DFT results

pristine p(2×2)-reconstructed Ge(100) with buckled dimers, surface Ge atom (bonded to 3 Ge, and to Ga of the adsorbate; 0.2 Å below the adsorbate-free surface's top heavy atom) beside intact adsorbed GaEt3, θ = 0.78 nm⁻² | r²SCAN ΔSCF on r²SCAN+rVV10 geometries (remark: its lab check passed, but had no case like this; a 3p hole stands in for the 3d one; at best metastable, as a reacted form is lower) | EB(Ge 3d5/2) (adsorbate-free surface E_vac = 0, calibrated to one experimental line): 33.44 eV | germanium 3d5/2 core-electron binding energy shift (ΔCEBE) from the same level in the substrate: -0.36 eV | initial-state contribution to the Ge 3d5/2 core-level shift relative to the substrate peak: -0.38 eV | screening component of the substrate-referenced germanium 3d5/2 binding-energy shift: 0.02 eV